{"compound": "amorphous SiO2 with 1.4 free OH per nm²", "system": "ligand transfer O* + PCl3 → O-PCl2* + Cl*, which hands Cl to a top Si atom (originally bonded to 4 O), surface unit cell of 1.45 nm²", "method": "RPBE//r²SCAN+rVV10", "remark": "not checked against measurements; one patch of a glass that a learned potential made; the site is in a strained three-membered ring; the surface is metastable, as it has a lower form", "adsorption energy before reaction (negative if bound) [eV]": 0.34, "reaction energy (from the separated reactants to the product) [eV]": -0.30, "reaction energy (from the separated reactants to the product, at the best site found) [eV]": -0.39}